SiMe3(NMe2) adsorbed on hydroxylated α-Al2O3(0001), with 15.3 bridging OH per nm², coverage 0.73 × 10¹⁴ cm⁻², molecular state | r²SCAN+rVV10 | net Bader charge on the adsorbate: 0.03 e | vacuum level shift on adsorption: -0.13 eV
sinoite (Si$_2$N$_2$O), substitutional P on the Si site next to interstitial H, charge -2, C1 symmetry, local vibrational mode: the 2nd highest of 2, a bend or wag of H across its bond to N | r²SCAN (remark: may depend on the cell's size and k-points) | share of the mode's kinetic energy (on the defect's H): 0.83 | share of the mode's kinetic energy (on an N 1.07 Å from the defect's H): 0.14
O diffusing along the (11$\bar{2}$1)[1$\bar{1}$00] STGB of hcp Ru | GGA-PBEsol (remark: the same calculation in r2SCAN missed its lab check) | migration barrier of the interstitial O (along [1-100]): 0.95 eV | migration barrier of the interstitial O (along [11-2-6]): 0.95 eV
vacuum-separated HfO$_2$ (100) slab containing 6 cation planes and constructed from the non-centrosymmetric orthorhombic structure (space group Pca2_1), polar axis c, 1×2 cell, bare, doped with 1 Ti for Hf per 51 Å² cell, dopants in the second cation layer | r²SCAN+rVV10 (remark: not checked against measurements; the k-mesh can miss a band edge) | ionisation energy (face near the dopants): 7.64 eV | ionisation energy (far face): 7.65 eV | electron affinity (face near the dopants): 4.35 eV | electron affinity (far face): 4.35 eV | calculated band gap (counting any surface states): 3.3 eV
an O vacancy in amorphous In-Ga-Zn oxide (In:Ga:Zn = 2:1:1), mean over 3 sites with 2 In + 2 Zn around the O site | HSE (remark: a learned potential made the glass; probably too shallow; leaves out levels buried in the valence band; some of its traps are shallow in r2SCAN, and may ionise in a larger cell) | filled Kohn-Sham defect level relative to the conduction band minimum (charge 0): -1.30 eV
the gas-phase dissociative electron attachment e⁻ + GaHCl → GaH⁻ + Cl | r²SCAN-D4//ωB97X-D3(BJ) (remark: not checked against measurements) | thermochemical threshold energy at 0 K: 2.88 eV
a single Mo adatom on Ta(110) with Al in a quarter of its top layer | transition-state theory on RPBE with r²SCAN+rVV10's prefactor (remark: not checked against measurements; the added element's arrangement is assumed; the prefactor is assumed, and may be tenfold off) | rate per path of exchange with a surface atom (25 °C): 5e-12 s⁻¹ | rate per path of exchange with a surface atom (100 °C): 3.5e-07 s⁻¹ | rate per path of exchange with a surface atom (250 °C): 0.12 s⁻¹ | rate per path of exchange with a surface atom (400 °C): 140 s⁻¹
gas-phase dissociative electron attachment e⁻ + InMe(NH2)2 → InMe(NH2)⁻ + NH2 | PBE0-D3(BJ)//ωB97X-D3(BJ) (remark: not checked against measurements; a structure keeps a stray imaginary mode) | thermochemical threshold energy at 0 K: 1.62 eV
clean NiAl(110) surface, N atom (bonded to H and 2 C, and to Al of the surface) of intact adsorbed HNEtMe, at a coverage of 1.08/nm² | r²SCAN on r²SCAN+rVV10 geometries | Bader charge of N (ground state): -1.31 e | Bader charge of N (with the core hole, counting its charge): -1.28 e | adsorbate's gain of Bader electrons with the core hole (which overstates the charge transfer): 0.33
isolated Fe⁰–Pd⁰ atom pair, spin-polarized (unrestricted), lowest state found | scalar-relativistic r²SCAN | expectation value of S² (0.3 Å apart): 2.00 | expectation value of S² (0.35 Å apart): 2.01 | expectation value of S² (0.4 Å apart): 2.01 | expectation value of S² (0.45 Å apart): 2.01 | expectation value of S² (0.5 Å apart): 2.01 | expectation value of S² (0.6 Å apart): 2.06
otherwise H-saturated Si(001)(2×1), reaction SiH4(g) → SiH3* + H* (dissociative adsorption) at neighbouring atoms of two dimers in one row (bare Si and bare Si), cell cross-section 2.36 nm² parallel to the surface | rev-vdW-DF2//r²SCAN+rVV10 (remark: r2SCAN+rVV10 missed its lab check on barriers; the saddle may be that of another motion) | activation barrier (from the adsorbed state): 0.00 eV | transition-state energy (relative to the separated reactants): -0.30 eV | reverse barrier: 2.16 eV | overall barrier (largest rise from any state to a later one): 0.00 eV
tetragonal (P42/nmc) ZrO2 with Gd on 6.25% of the cation sites and F on 3.12% of the anion sites, stress-free, one quasi-random Zr30Gd2O62F2 cell | r²SCAN (remark: not checked against measurements) | shortest edge of the pseudocubic cell: 5.119 Å | middle edge of the pseudocubic cell: 5.126 Å | longest edge of the pseudocubic cell: 5.243 Å